Computed values

diffusion of the O interstitial or interstitialcy along the Σ11 (113)[1-10] symmetric tilt grain boundary in rock-salt TiN by RPBE (remark: not checked against measurements) => defect formation energy at the boundary minus that of the same defect in bulk TiN -5.85 eV
cubic AuAl<sub>2</sub> (Fm-3m), point defect Ti<sub>Al</sub> by r2SCAN => QTAIM atomic charge q(Ti) 1.51 e, local magnetic moment on Ti 0 μ_B, trace of the relaxation volume tensor 2.8 Å3, shortest Ti-Au interatomic distance 2.61 Å, shortest Ti-Al interatomic distance 3.02 Å
wurtzite AlN (P63mc), P on Al's site, net spin 1 μB at charge +1 and 0 μB at charge 0, in a metastable form at charge +1 by r2SCAN (remark: one charge is never the lowest (negative U); such energies were too low in their lab check) => vertical transition energy for radiative electron capture, initial charge state +1 0.53 eV, vertical absorption energy for exciting an electron from the defect at charge 0 to the conduction band 3.58 eV, vertical emission energy for radiative hole capture at charge state 0 1.32 eV, vertical hole photoionization energy of the defect in charge state +1 4.38 eV
ZB GaAs, N<sub>As</sub>–Se<sub>As</sub> center, charge +1, Cs symmetry, local vibrational mode: the 2nd highest of 3 by HSE06 at r2SCAN's lattice => harmonic wavenumber for a supercell of 64 lattice sites with single-k-point sampling 460 1/cm
(110) surface of tungsten carrying 0.9 Br per nm² on the terrace, etch step *WBr4 + *Br → WBr5(g) (the W is an adatom, and takes Br from the terrace), 1.13 nm² cell by RPBE//r2SCAN+rVV10 (remark: not checked against measurements; its electronic state is in doubt) => ΔE<sub>reaction</sub> (product adsorbed, most stable form found) 1.00 eV
diffusion of the interstitial F along the Σ9 (221)[1-10] symmetric tilt grain boundary in CsCl-type NiAl by r2SCAN (remark: not checked against measurements) => migration barrier along [1-10] 0.67 eV, migration barrier along [11-4] 2.30 eV, migration barrier along the easiest direction, referenced to bulk 0.33 eV, migration barrier in the easiest direction minus the bulk's, plus the segregation energy -1.93 eV
layer of (100)-oriented o-Hf<sub>0.5</sub>Zr<sub>0.5</sub>O<sub>2</sub> with an amorphous SiO<sub>2</sub> underlayer, Si atom (bonded to 3 O at 1.62 to 1.63 Å and 1 Si at 2.40 Å; 1.2 Å from the defect's centre; 2.9 Å into the amorphous SiO2 from the interface) at an O vacancy (charge 0; 1.9 Å into the amorphous SiO2 from the interface) in a stack by r2SCAN ΔSCF on HSE06 geometries (remark: atoms' shifts narrowly missed their lab check; one small model of the interface; the alloy is an ordered stand-in; the frozen core made Si's shifts 12% too large in test molecules) => Si 2p chemical shift from the average binding energy in the bulk-like region of the amorphous SiO<sub>2</sub> in the absence of the defect -0.69 eV
HCO adsorbed on Ir(111) precovered with 1.9 acac per nm², 1.61 nm² cell, acac: acetylacetonate by rev-vdW-DF2 (remark: this method missed its lab check on clean surfaces) => reaction energy to form it from the gases CH<sub>4</sub>, H<sub>2</sub>O and H<sub>2</sub> 1.13 eV
AlSb (F-43m) with C on 1.56% of the Sb sites (2.7×10²⁰ cm⁻³), periodic array of neutral dopants, at the undoped r2SCAN+rVV10 lattice, no spin-orbit coupling by LAK on r2SCAN geometries (remark: not checked against measurements) => dopant scattering strength for holes 0.16 eV from the band edge at scattering vector 0.44 Å⁻¹, as rms matrix element times cell volume 13 eV Å³
the reaction H2O* → OH* + H* on Ru(10-15) precovered with 2.2 tmm per nm², 1.35 nm² cell, tmm: trimethylenemethane by r2SCAN+rVV10//rev-vdW-DF2 (remark: the same calculation in rev-vdW-DF2 missed its lab check on clean surfaces' barriers; the layer rearranges into a lower form than its reference; the layer has a lower arrangement that the search missed; counts from the reactant's rearranged layer; the search may have missed a lower arrangement of the layer) => transition-state energy relative to the adsorbed reactant 0.69 eV
interstitial C near the interface of SiO2 on the polar faces of 4H-SiC (model 3), 1.9 Å into the 4H-SiC from interface 1, the Si face, (0001), of 4H-SiC against SiO2, bonded to 1 C + 2 Si at charge +2, bonded to 4 Si at charge -2 by TASK (remark: one site in one model; the defect moves or rebonds away from this site; its depth differs with its charge; the same calculation in HSE06 missed its lab check) => thermodynamic transition level ε(+1/0) relative to the 4H-SiC valence band maximum 0.76 eV, thermodynamic transition level ε(0/-1) relative to the 4H-SiC valence band maximum 1.77 eV, thermodynamic transition level ε(-1/-2) relative to the 4H-SiC valence band maximum 2.68 eV
cristobalite-like GeSe<sub>2</sub> (I-42d), point defect Ni<sub>i</sub> by HSE06 (remark: a lower state may be missing; a further charge may be stable; this method missed its lab check) => lowest thermodynamically stable charge state -1 e
4H-SiC (P63mc), Si on C's site next to interstitial F, on the quasi-cubic site of C, net spin 1 μB at charge +2 and 0 μB at charge +1, in a metastable form at charge +2 by HSE06 (remark: one charge is never the lowest (negative U); such values missed their lab check) => structural relaxation energy of the q = +2 state from the atomic positions of the q = +1 state 0.36 eV, HR factor, q = +2, starting at the q = +1 geometry 8.0, ħΩ (charge +2, +2/+1 configuration coordinate) 37 meV, structural relaxation energy of the q = +1 state from the atomic positions of the q = +2 state 0.41 eV, HR factor, q = +1, starting at the q = +2 geometry 8.7, ħΩ (charge +1, +2/+1 configuration coordinate) 41 meV
regular Si-O bonding site near the all-amorphous interface of Y<sub>2</sub>O<sub>3</sub> on SiO<sub>2</sub>, 0.7 Å into the amorphous SiO2 from interface 1, total charge 0, reaction: among the atoms of Si-O + a free H atom, a step that breaks Y-O, Y-O and Si-O and forms Y-O, Y-O, Y-O and O-H by r2SCAN+rVV10 (remark: one path at one site in one model; an end point may not be fully relaxed; may include a change elsewhere in the stack; not checked against measurements) => total-energy change from initial to final state -0.49 eV
orthorhombic Sb<sub>2</sub>Se<sub>3</sub> (Pnma), point defect H<sub>i</sub>, with the pure elements as reservoirs by r2SCAN+rVV10 with HSE06 band edges (remark: a lower state may be missing; not checked against measurements) => formation energy with the Fermi level at midgap 0.34 eV, equilibrium charge state for a mid-gap Fermi level 1 e
TiC/o-HfO<sub>2</sub>/TiC stack in short circuit ((001)-oriented Pca2_1 film, C-terminated (111) electrodes), 8 cation planes thick, rock-salt TiC strained to fit the film, single domain, polarization counted from cubic fluorite, planes counted from the interface that the polarization points away from by r2SCAN+rVV10 (remark: not checked against measurements; an electrode reconstructed; an interface reacted) => electronic density of states D(E<sub>F</sub>) in cation layer 7 0.0056 per eV per cation, electronic density of states D(E<sub>F</sub>) in cation layer 8 0.10 per eV per cation
gas-phase dissociation Zr(NMe2)3(O2CH)⁻ → Zr(NMe2)2(O2CH)⁻ + NMe2 by ωB97M-V//ωB97X-D3(BJ) (remark: not checked against measurements; the ion is at best metastable) => ΔE of dissociation at 0 K 3.38 eV
Si(111) slab with every first-layer Si singly terminated by F, surface F atom (bonded to B of the adsorbate; 2.7 Å above the adsorbate-free surface's top heavy atom) beside reacted BCl3 (split into BCl2F (with F from the slab, with no bond to the surface) and Cl (on Si)), coverage 0.87 per nm² by r2SCAN+rVV10 (remark: an idealized termination; other products may be lower) => surface–adsorbate F–B bond length 1.31 Å
Si<sub>2</sub>H<sub>6</sub>* → 2 SiH<sub>3</sub>* on Si-terminated tetragonal WSi<sub>2</sub>(112) with 18.5 W/nm² preadsorbed, 1.24 nm² cell by optB88-vdW//rev-vdW-DF2 (remark: the same calculation in rev-vdW-DF2 missed its lab check on clean surfaces' barriers; an adsorbed state may be short-lived; the layer is metastable; only an estimate, as no saddle converged; a reactant or product has no intact minimum) => reverse E<sub>a</sub> relative to isolated adsorbed products 1.65 eV
bixbyite In2O3 (Ia-3), W on In's site next to interstitial O, charge +1, C1 symmetry, local vibrational mode: the highest of 5, mainly a stretch of W-O by RPBE at r2SCAN's lattice (remark: its lab check passed, but had no case like this) => harmonic wavenumber ν̃ 836 1/cm
tetragonal Nb<sub>4</sub>N<sub>3</sub> (I4/mmm), vacancy-mediated migration of vanadium, on Nb's site, paired with a vacancy of Nb by RPBE on r2SCAN geometries => V magnetic moment at the saddle point 0.34 μ_B
ZnInGaO4 (R3m), Si on Zn's site, ordered model, charge +2, no free-carrier scattering, 1e20 defects/cm³ by PBEsol (partly with r2SCAN force constants) + T-matrix and Boltzmann transport (remark: the same calculation in r2SCAN missed its lab check on dopants that give free carriers; the defect's scattering is probably a little low; the real, disordered material conducts heat much less well) => mode-averaged phonon-defect scattering rate at 0.5 THz with only the interatomic force constants (IFCs) perturbed 0.075 ns⁻¹, mode-averaged phonon-defect scattering rate at 1 THz with only the interatomic force constants (IFCs) perturbed 1.9 ns⁻¹
amorphous SiO<sub>2</sub> on an amorphous InGaZnO<sub>4</sub> substrate, Si atom (bonded to 4 O at 1.57 to 1.77 Å; 2.8 Å from the defect's centre; 4.6 Å into the amorphous SiO2 from the interface) at an O vacancy (charge +2; 3.2 Å into the amorphous SiO2 from the interface) in a stack by PBEsol ΔSCF on HSE06 geometries (remark: atoms' shifts narrowly missed their lab check; one small model of the interface; includes a wider rearrangement of the stack; atoms move off their sites; the frozen core made Si's shifts 12% too large in test molecules; not converged with the cell's size) => Si 2p core-level shift (CLS) referenced to the same atom in the defect-free cell 2.01 eV, Si 2p initial-state shift referenced to the same atom without the defect 2.09 eV
unpassivated CuO(111) surface, reaction Cu* + 2 HCl(g) + 2 PMe3(g) → Cu vacancy holding 2 H + CuCl2(PMe3)2(g) at a top Cu atom (originally bonded to 3 O), 1.39 nm² cell by RPBE//r2SCAN+rVV10 (remark: not checked against measurements; another spin state is close in energy; its electronic state is in doubt; r2SCAN+rVV10 distorts this crystal's cell) => total reaction energy per atom removed -2.57 eV